{"formula": "G-type lanthanum pyrosilicate", "xc": "DFT-HSE06", "calculated minimum direct band gap [eV]": 6.94, "bandgap calculated with spin–orbit coupling (SOC) [eV]": 6.93}
{"formula": "cristobalite-type BAsO4", "sg": "I-4", "xc": "GW (G₀W₀@r2SCAN)", "calculated minimum direct band gap [eV]": 8.75, "spectral weight of the quasiparticle peak at the VBM": 0.80, "quasiparticle weight at the conduction band minimum": 0.84, "bandgap calculated with spin–orbit coupling (SOC) [eV]": 8.30, "calculated minimum direct band gap with spin-orbit coupling [eV]": 8.75}